| compound | symmetry | functional | ⟨ω_p⟩ [eV] |
|---|---|---|---|
| tetragonal Cu3Zn | I4/mmm, No. 139 | r²SCAN, from the Fermi surface | 9.40 |
| Sr3Ca2Pt4Zn2P6 | P-3m1 | r²SCAN, from the Fermi surface | 4.38 |
| orthorhombic Hf3Mn | Cmcm, No. 63 | r²SCAN, from the Fermi surface | 2.20 |
| tetragonal CaN4 | I4/mmm, No. 139 | r²SCAN, from the Fermi surface | 4.04 |